{"compound": "PdNi2Al3", "space_group": "P4/mmm", "system": "(101) surface, 11.1 Å film", "method": "r2SCAN-L", "electronic DOS in a window of about ±0.2 eV centered on the Fermi energy [states/eV per atom]": 0.469}
{"compound": "W5V4", "space_group": "C2/m", "method": "r2SCAN+SOC", "electronic DOS in a window of about ±0.2 eV centered on the Fermi energy [states/eV per atom]": 0.690}
{"compound": "Ru2RhAl3", "space_group": "P4/mmm", "system": "(110) surface, 8.4 Å film", "method": "r2SCAN meta-GGA", "electronic DOS in a window of about ±0.2 eV centered on the Fermi energy [states/eV per atom]": 0.671}
{"compound": "Nb2AlTiC4", "space_group": "C2/m", "system": "(010) surface plane, film thickness 4.6 Å", "method": "HSE06 hybrid DFT", "electronic DOS in a window of about ±0.2 eV centered on the Fermi energy [states/eV per atom]": 0.322}
{"compound": "AlCu2Ni", "space_group": "I4/mmm", "system": "(100) surface plane, film thickness 5.3 Å", "method": "AM05", "electronic DOS in a window of about ±0.2 eV centered on the Fermi energy [states/eV per atom]": 0.442}
{"compound": "ReMoS4", "space_group": "Pmmn", "system": "two-dimensional structure, 1 layer thick", "method": "r2SCAN+rVV10", "electronic DOS in a window of about ±0.2 eV centered on the Fermi energy [states/eV per atom]": 0.535}
{"compound": "In3Se2S2", "space_group": "C2/m", "system": "(110) surface plane, film thickness 11.1 Å", "method": "PBEsol+D3(BJ)", "electronic DOS in a window of about ±0.2 eV centered on the Fermi energy [states/eV per atom]": 0.248}
{"compound": "Zr3PdAu2Zn3", "space_group": "P-62m", "system": "(10-10) surface, 12.9 Å film", "method": "HSE06 hybrid DFT", "electronic DOS in a window of about ±0.2 eV centered on the Fermi energy [states/eV per atom]": 0.619}